## TiSiO4 (P2, no. 3), biaxially strained by +2% in the (010) plane
GGA-PBE results
a-axis lattice constant: 6.043 angstrom
cell length b: 5.340 angstrom
lattice parameter c: 9.570 angstrom
D_calc: 2.258 g/cm3
mean nearest-neighbor separation: 1.687 angstrom
smallest first-neighbour distance of silicon: 1.633 angstrom

## Fe2BiScO6 (R3, no. 146), spin polarisation off
LDA results
a-axis lattice constant: 5.211 angstrom
lattice parameter c: 12.68 angstrom
D_calc: 7.714 g/cm3
mean nearest-neighbor separation: 1.948 angstrom